Calculated properties

* MgRh2Sb [Fm-3m, cubic]: r2SCAN mass that the first step gives off as Mg 2.3 %